| Crystal | Space group | System | Functional | Remark | Result |
|---|---|---|---|---|---|
| GeBiInTe4 | - | sheet, +0.5% biaxial strain in its plane | PBE0 | doubtful | E_vac − E_CBM 4.19 eV |
| Ga2AlP2As | P3m1 | at 4 GPa | GGA-PBEsol | - | lowest optical-branch frequency at the BZ center (negative for an imaginary mode) 61.34 cm⁻¹ |
| ordered Hf₀.₇₅Ti₀.₂₅S₂ | - | 2D form | r²SCAN | - | IP 6.59 eV |
| orthorhombic Cd1 Hg1 S1 Se1 | Pmm2, #25 | under biaxial strain of +2.4% in the (001) plane | PET-OMat-S (machine-learned potential) | - | mean atomic volume 28.8 Å3/atom |
| Ga6NP3Sb2 | P3m1 | - | GGA-PBE | - | mean atomic volume 22.2 Å3/atom |
| monoclinic Al1 B2 Ga1 N4 | Cm, #8 | -3% uniaxial deformation along [001] | PBE0@PBE | - | calculated electronic band gap 6.09 eV |
| tetragonal Ca1 I2 O2 Zr1 | P4mm, #99 | under an applied pressure of 2 GPa | DFT-LDA | doubtful | direction-averaged hole mass m_h (harmonic mean) 0.651 m₀ |
| rhombohedral N3 V1 W2 | R32, #155 | under biaxial strain of -1.2% in the (0001) plane | DFT-LDA | - | mean atomic volume 9.3 Å3/atom |